First-principles data

1L MoS₂ + 2.9 Cl nm⁻², recoil ejection of Cl from the surface, Cl knocked outward at 0° to the surface normal, no atom higher, 1 Cl-Mo bond to the substrate, 1.40 nm² supercell at 0 K
functional: r2SCAN molecular dynamics
remark: not checked against measurements
threshold recoil energy: 3.32 eV
E_th(recoil)/E_removal(frozen atoms): 1.04

surface of amorphous HfO₂, initially bare, where 0.8 O per nm² are each replaced by 2 Cl, recoil ejection of Cl from the surface, Cl atom 0.44 Å below the topmost atom, with 2 Cl-Hf bonds to the surface, recoil along the outward surface normal, 1.19 nm² cell, 0 K
functional: r2SCAN molecular dynamics
remark: not checked against measurements; the fragment may still share charge with the slab where its flight was stopped; a learned potential made the glass
threshold recoil energy: 6.97 eV
E_th(recoil)/E_removal(frozen atoms): 1.21

clean Si(100)-p(2×2) (buckled dimers) + 6.8 HCl/nm², recoil ejection of H from the surface, H atom 1.87 Å below the topmost atom, with 1 H-Si bond to the surface, recoil along the outward surface normal, 1.18 nm² cell, 0 K
functional: r2SCAN molecular dynamics
remark: this method missed its lab check on differences between elements' cohesive energies
threshold recoil energy: 3.79 eV
E_th(recoil)/E_removal(frozen atoms): 1.10

initially bare Al(110), then modified (added Cl: 4.4 per nm²), recoil ejection of AlCl from the surface, kick along the outward normal to the group fragment of 1 Al and 1 Cl as a whole with ligands that it shared with its neighbours, which has 7 Al-Al, 1 Al-Cl and 1 Cl-Al bonds to the surface and whose Al lies 2.12 Å below the highest atom, 0.90 nm² cell at 0 K
functional: r2SCAN molecular dynamics
remark: this method missed its lab check on differences between elements' cohesive energies; it probably has to squeeze past another atom; the threshold for a recoil of one of its atoms alone could be quite different
threshold recoil energy: 3.15 eV
E_th(recoil)/E_removal(frozen atoms): 1.10

N/Mo(110) at a coverage of 7.2 atoms/nm², recoil ejection of N from the surface, outward normal impulse on an outermost nitrogen atom bound to the surface via 3 molybdenum neighbors, 0.84 nm² simulation cell at 0 K
functional: r2SCAN molecular dynamics
remark: this method missed its lab check on differences between elements' cohesive energies
threshold recoil energy: 6.61 eV
E_th(recoil)/E_removal(frozen atoms): 1.04

fluorinated anatase TiO2(001), with 4.7 terminal F per nm², recoil ejection of O from the surface, kick along the outward normal to the O atom, which has 2 O-Ti bonds to the surface and lies 0.91 Å below the highest atom, 1.28 nm² cell at 0 K
functional: r2SCAN molecular dynamics
remark: not checked against measurements
threshold recoil energy: 10.2 eV
E_th(recoil)/E_removal(frozen atoms): 1.16

Si0.5Ge0.5(100)-(2×1), with one H on each dimer atom, then modified (added O: 6.5 per nm²), recoil ejection of O from the surface, kick along the outward normal to the O atom, which has 1 O-Ge and 1 O-Si bonds to the surface and lies 1.23 Å below the highest atom, 1.22 nm² cell at 0 K
functional: r2SCAN molecular dynamics
remark: not checked against measurements
threshold recoil energy: 11.1 eV
E_th(recoil)/E_removal(frozen atoms): 1.40

rearranged form of amorphous SiO2 with F, recoil ejection of SiF from the surface, kick along the outward normal to the group SiF as a whole, which has 3 Si-O bonds to the surface and whose Si lies 1.22 Å below the highest atom, 1.45 nm² cell at 0 K
functional: r2SCAN molecular dynamics
remark: not checked against measurements; a learned potential made the glass; the threshold for a recoil of one of its atoms alone could be quite different
threshold recoil energy at which the Si leaves as SiFO: 22.5 eV

Cl/Cu(100) at a coverage of 3.9 atoms/nm², recoil ejection of Cu from the surface, 0 K, 1.01 nm² cell, Cu kicked outward along the normal, 8 Cu-Cu and 1 Cu-Cl bonds to the surface, 1.69 Å below the topmost atom
functional: r2SCAN molecular dynamics
remark: this method missed its lab check on differences between elements' cohesive energies; it probably has to squeeze past another atom
threshold recoil energy: 5.28 eV
E_th(recoil)/E_removal(frozen atoms): 1.20

initially bare Ru(0001), then modified (added F: 4.0 per nm²), recoil ejection of F from the surface, kick along the outward normal to the F atom, which has 3 F-Ru bonds to the surface and lies 0.01 Å below the highest atom, 0.76 nm² cell at 0 K
functional: r2SCAN molecular dynamics
remark: this method missed its lab check on differences between elements' cohesive energies; the fragment may still share charge with the slab where its flight was stopped
threshold recoil energy: 4.20 eV
E_th(recoil)/E_removal(frozen atoms): 1.01